First-principles data

TiN(001)/a-HfO2/TiN(001) stack with an interstitial H, 1.6 Å from the outermost atomic plane of the electrode at interface 1, 8.6×10¹³ cm⁻²; DFT-PBEsol (remark: one site in one model); number of Bader electrons that the electrode gains from the defect -0.35; Bader charge of the H atom -0.54 e
La_Hf in TiN(111)/o-Hf0.5Zr0.5O2/TiN(111) (O excess of 5.6 nm⁻²), 2.8 Å from the electrode's outer plane at interface 1, at a site bonded to 7 O, 6.3×10¹³ per cm²; LAK (remark: one site in one model); number of Bader electrons that the electrode gains from the defect -0.40; Bader charge of the La atom 2.03 e
F_i in an m-ZrO2(010) stack with TiN(001) electrodes on both sides, 1.9 Å from the outermost atomic plane of the electrode at interface 1, 9.2×10¹³ cm⁻²; DFT-PBEsol (remark: one site in one model; the defect moves or rebonds away from this site); number of Bader electrons that the electrode gains from the defect -0.38; Bader charge of the F atom -0.77 e